According to MACE-MPA-0 (machine-learned potential), the (100) face of CrW5 (C2/m) (9.3 Å film) has a surface energy σ of 3.81 J m⁻².
According to PBEsol, the (101) face of SnMg4Sb (P4/mmm) (3.9 Å film) has a surface energy σ of 0.53 J m⁻².
According to PET-OMat-S (machine-learned potential), the (100) face of VAgK2Se4 (Fddd) (5.9 Å film) has a surface energy σ of 0.63 J m⁻².
At the r²SCAN level, the (11-20) surface of LiVSe2 (R3m) (6.7 Å film) shows a surface energy σ of 0.77 J m⁻².
According to PET-OMat-S (machine-learned potential), the (100) face of InMg2Ba6 (Fmmm) (9.1 Å film) has a surface energy σ of 0.27 J m⁻².
At the PBEsol level, the (001) face of CdCa2O3 (Immm) (15.0 Å film) shows a surface energy σ of 1.52 J m⁻².
According to r²SCAN+D3(BJ), the (010) surface of Na3LiWO5 (P-1) (11.4 Å film) has a surface energy σ of 1.10 J m⁻².
At the MS-B86bl level, the (110) face of ZnHgTe2 (I-42d) (11.1 Å film) (remark: doubtful: it includes the strain energy of another functional's geometry) shows a surface energy σ of 0.14 J m⁻².
According to PET-OMat-S (machine-learned potential), the (11-20) face of Ga3Co4Mg (R-3m) (8.1 Å film) has a surface energy σ of 1.53 J m⁻².
According to HISS, the (100) face of RhScLaSi2 (I-4m2) (6.2 Å film) (remark: doubtful: it includes the strain energy of another functional's geometry) has a surface energy σ of 1.74 J m⁻².
According to EAM (force field), the (100) face of CuPd2Fe (I4/mmm) (3.9 Å film) has a surface energy σ of 1.70 J m⁻².
According to AM05, the (010) surface of Co2PtNi4 (Imm2) (8.7 Å film) (remark: doubtful: it includes the strain energy of another functional's geometry) has a surface energy σ of 2.86 J m⁻².
At the PBEsol level, the (010) face of Mo2P3As (Cm) (4.7 Å film) shows a surface energy σ of 2.33 J m⁻².
According to SCAN+rVV10, the (101) surface of Zr4AuGe (P4/mcc) (8.4 Å film) (remark: doubtful: it includes the strain energy of another functional's geometry) has a surface energy σ of 1.96 J m⁻².
According to PBEsol, the (100) face of Cu4MnS5 (I-4) (16.2 Å film) has a surface energy σ of 0.54 J m⁻².
At the HSE06 level, the (11-20) surface of HCoOCl (P63mc) (4.9 Å film) shows a surface energy σ of 0.30 J m⁻².
At the vdW-DF3-opt1 level, the (110) face of Ir2TaMg (P4/mmm) (4.2 Å film) (remark: doubtful: it includes the strain energy of another functional's geometry) shows a surface energy σ of 2.20 J m⁻².
At the LDA level, the (110) face of W3V (Fm-3m) (4.4 Å film) shows a surface energy σ of 3.73 J m⁻².
At the HISS level, the (10-10) face of Nb5Ta4 (P-3m1) (4.0 Å film) (remark: doubtful: it includes the strain energy of another functional's geometry) shows a surface energy σ of 2.77 J m⁻².
According to HSE06, the (001) surface of Ti2As (Pnma) (4.1 Å film) (remark: doubtful: it includes the strain energy of another functional's geometry) has a surface energy σ of 1.98 J m⁻².
According to HSE06, the (10-10) surface of CaNi2 (P63/mmc) (8.6 Å film) (remark: doubtful: it includes the strain energy of another functional's geometry) has a surface energy σ of 1.00 J m⁻².
At the r²SCAN level, the (100) face of VCdO3 (Pnma) (7.1 Å film) shows a surface energy σ of 0.77 J m⁻².
At the HSE06 level, the (110) face of HgMnK2Cl6 (P-1) (14.4 Å film) (remark: not the ground state) shows a surface energy σ of -0.04 J m⁻².
According to HSE06, the (010) face of InCu2Pt3 (Cmmm) (6.0 Å film) (remark: doubtful: it includes the strain energy of another functional's geometry) has a surface energy σ of 1.44 J m⁻².